## RbNaCrO₄ (space group I4̄, No. 82)
r²SCAN results
shear modulus: 9 GPa
modulus of elasticity: 23 GPa

## Pd₂ZnAl (space group Fm3̄m, No. 225)
r²SCAN results
shear modulus: 41 GPa
modulus of elasticity: 113 GPa

## CrMnPt₂ (space group P4/mmm, No. 123)
r²SCAN results
shear modulus: 112 GPa
modulus of elasticity: 280 GPa

## YbBe₂ (space group Fd3̄m, No. 227)
r²SCAN results
shear modulus: 57 GPa
modulus of elasticity: 134 GPa

## tetragonal CrB, no spin
r²SCAN results
shear modulus: 249 GPa
modulus of elasticity: 594 GPa

## Ti₄TaN₅ (space group P6̄m2, No. 187)
r²SCAN results
shear modulus: 207 GPa
modulus of elasticity: 506 GPa

## Ca₃IrPd₂In₃ (space group P6̄2m, No. 189), no spin
r²SCAN results
shear modulus: 28 GPa
modulus of elasticity: 74 GPa

## perovskite YFeO₃
r²SCAN+U results
shear modulus: 91 GPa
modulus of elasticity: 236 GPa

## MnP-type IrSi
r²SCAN results
shear modulus: 95.1 GPa
modulus of elasticity: 250 GPa

## FeAl₃O₆ (space group Cm, No. 8)
r²SCAN+U results
shear modulus: 97.9 GPa
modulus of elasticity: 251 GPa

## Rb3Mo7S14F3 (space group P-1)
r²SCAN+rVV10 results
shear modulus: 17 GPa
modulus of elasticity: 46 GPa

## CsNa₃Th₂F₁₂ (space group P3̄, No. 147)
r²SCAN results
shear modulus: 16.8 GPa
modulus of elasticity: 45 GPa